* amorphous In-Ga oxide (In:Ga = 2:1), Ga atom (with a share of the trapped electrons; neighbours O at 1.90, 2.00 and 2.06 Å; H at 1.79 Å; nearest metal In at 2.75 Å; 1.5 Å from the defect) at an O vacancy holding one H (charge -1; as H on metal; the missing O was bonded to 2 In and 1 Ga; nearest metals Ga at 1.5 Å, In at 2.0 Å, In at 2.6 Å, In at 3.2 Å and Ga at 3.2 Å): DFT (r2SCAN) (remark: not checked against measurements; a learned potential made the glass; it may ionize in a larger cell; metals trap two of the electrons, and in HSE06 such forms are almost never as stable as charge +1; without the cell's charged background, about 0.2 eV higher per unit of positive charge; with the core hole its sign may differ) initial-state chemical shift of the Ga 1s binding energy from its mean in the defect-free film 0.07 eV, Ga 1s BE shift (initial state only, same atom, defective minus pristine) 0.10 eV
* amorphous In-Ga oxide (In:Ga = 1:5), Ga atom (bonded to 5 O; to 4 O without the defect; 3.68 Å from the defect) at an O vacancy holding one H (charge +1; as H on metal; the missing O was bonded to 3 Ga; nearest metals Ga at 1.8 Å, Ga at 2.0 Å, Ga at 2.1 Å, Ga at 3.1 Å and Ga at 3.6 Å): DFT (r2SCAN) (remark: not checked against measurements; a learned potential made the glass; without the cell's charged background, about 0.2 eV higher per unit of positive charge; with the core hole its sign may differ) initial-state chemical shift of the Ga 1s binding energy from its mean in the defect-free film -0.40 eV, Ga 1s BE shift (initial state only, same atom, defective minus pristine) -0.15 eV